According to transition-state theory on ωB97M(2)//PBE0-D3(BJ), the gas-phase reaction SnCp2 + H2O → SnCp(OH) + CpH (remark: not checked against measurements; the barrier from the reactants' complex may be much higher) has a log10(k_obs/s⁻¹) under pseudo-first-order conditions, 100 Pa co-reactant, 200 °C of -4.2, a log10(k_obs/s⁻¹) under pseudo-first-order conditions, 100 Pa co-reactant, 300 °C of -3.1 and a log10(k_obs/s⁻¹) under pseudo-first-order conditions, 100 Pa co-reactant, 400 °C of -2.4.
According to transition-state theory on PBE0-D3(BJ), the gas-phase reaction SiMe3(NMe2) + HF → SiMe3F + HNMe2 (remark: not checked against measurements; the barrier from the reactants' complex may be much higher) has a log10(k_obs/s⁻¹) under pseudo-first-order conditions, 100 Pa co-reactant, 200 °C of 0.5, a log10(k_obs/s⁻¹) under pseudo-first-order conditions, 100 Pa co-reactant, 300 °C of 0.7 and a log10(k_obs/s⁻¹) under pseudo-first-order conditions, 100 Pa co-reactant, 400 °C of 0.9.